{"compound": "SiBrCl3* → SiCl3* + Br* on the Si-terminated Mo5Si3(110) surface", "method": "rev-vdW-DF2", "remark": "not checked against measurements", "ΔE_rxn (species adsorbed separately) [eV]": -1.81}
{"compound": "reaction Pt(MeCp)(CH2)(CH3)2* → Pt(MeCp)(CH3)2* + CH2* on Si-terminated PtSi(011) (axes b < a < c)", "method": "r2SCAN+rVV10//rev-vdW-DF2", "remark": "the same calculation in rev-vdW-DF2 missed its lab check; the barrier may be far too high, as the path may not begin at the reactant's lowest pose", "transition-state energy relative to the adsorbed reactant [eV]": 1.54}
{"compound": "Al3Sc", "space_group": "Pm-3m, No. 221", "system": "N_i diffusion, N2 pressure of 1 bar, dilute limit assumed, compound phases excluded", "method": "r2SCAN+rVV10 + harmonic transition-state theory on rescaled r2SCAN geometries and vibrations", "remark": "not checked against measurements; beyond the dilute limit, so only a formal value", "log10 P (permeability in atoms/m/s, T = 100 °C)": 13.4, "log10 P (permeability in atoms/m/s, T = 400 °C)": 15.4, "log10 P (permeability in atoms/m/s, T = 800 °C)": 16.4}
{"compound": "reaction Ti(CH2)(CH3)Cp2* → Ti(CH3)Cp2* + CH2* on Al-terminated Al3Ti(110)", "method": "r2SCAN+rVV10//rev-vdW-DF2", "remark": "this method puts whole depositions too far uphill", "ΔE_rxn (species adsorbed separately) [eV]": 0.10}